{"formula": "Ti3Zr3C2N4", "sg": "#25", "case": "+2.4% uniaxial strain parallel to [010]", "xc": "r2SCAN", "longest N bond length in the first coordination shell [Å]": 2.293, "average lateral strain [%]": -0.447}
{"formula": "C6H5FN2", "sg": "#2", "case": "pressure: 3 GPa", "xc": "r2SCAN+D3(BJ)", "longest N bond length in the first coordination shell [Å]": 1.407, "dilatation ΔV/V [%]": -14.14}
{"formula": "C3H8ClNO4", "sg": "P21/c", "case": "at 2 GPa", "xc": "HSE06+D3", "longest N bond length in the first coordination shell [Å]": 1.028, "dilatation ΔV/V [%]": -9.070}
{"formula": "C14H14N4O6", "sg": "P-1", "case": "at 2 GPa", "xc": "HSE06+D3", "longest N bond length in the first coordination shell [Å]": 1.102, "dilatation ΔV/V [%]": -8.670}